formula  case  functional  remark  quadrupole coupling C_Q of ¹⁷O [MHz]  field-gradient asymmetry η
low-density non-crystalline InGaZnO4 (mass density 5.53 g/cm³)  O atom (bonded to 3 In and 1 Zn; 3.91 Å from the defect) at an O vacancy holding one H (charge +1; as H on metal; the missing O was bonded to 4 In; nearest metals In at 2.2 Å, In at 2.3 Å, In at 2.5 Å, In at 2.5 Å and Ga at 3.5 Å)  r2SCAN  such values missed their lab check; a learned potential made the glass  -2.32  0.50